First-principles data

Calculations on Ga on Si's site next to interstitial H in zinc-blende SiGe (F-43m) (an ordered alloy, charge 0, Cs symmetry, local vibrational mode: the 2nd highest of 4 found about its light atoms, in a phonon gap) with r2SCAN (remark: less sure, as it changed much in a smaller cell) yield an angle of the mode eigenvector to a ⟨111⟩ axis at the defect's hydrogen atom of 23 deg.